First-principles data

| crystal | space group | system | functional | remark | density of states within about 0.4 eV of the Fermi level [states/eV per atom] |
|---|---|---|---|---|---|
| LaAuGa2 | R-3m, rhombohedral | - | optB86b-vdW | - | 0.481 |
| Mo2Zn9Al3 | P-3m1, trigonal | V_Zn⁰ defect (next to 2 Mo and 8 Zn), supercell size: 42 atoms | HISS | - | 0.172 |
| La2RuPt3P4 | P-4m2, tetragonal | - | rMS-RPBEl | - | 0.434 |
| Cu2HgSiSe2Te2 | Fmm2, orthorhombic | Sb_Hg defect, site fraction 1/4 | DFT-PBEsol | - | 0.131 |
| Cr2NiB2 | P4/mbm, tetragonal | B_Ni⁰ defect, supercell size: 40 atoms | AM05 | - | 0.732 |
| Sc2CoAl4Ge2 | I4/mmm, tetragonal | In_Ge defect, site fraction 1/8 | vdW-DF3-opt1 | - | 0.323 |
| LaCuO3 | R-3c | Bi substituting for Cu, 1 in 8 | optB88-vdW | - | 0.257 |
| PdTeI | P42/mmc, tetragonal | Br_Te defect, site fraction 1/8 | DFT (r2SCAN) | - | 0.439 |
| In4NP2As | Pmm2, orthorhombic | - | hybrid DFT (HSE06) | - | 0.024 |
| Hf2TaSSe5 | - | Bi substituting for Ta in a sheet, 1 in 5 | DFT (r2SCAN) | - | 0.222 |
| MgZr2Pt2 | P4/mbm, tetragonal | V_Zr⁰ defect, supercell size: 30 atoms | r2SCAN+SOC | - | 0.660 |
| Sr2CuO3 | Immm | H substituting for O (next to 1 Cu), 1 in 15 | hybrid DFT (HSE06) | doubtful: the run may have ended in a false, metastable or unconverged electronic or spin state | 0.092 |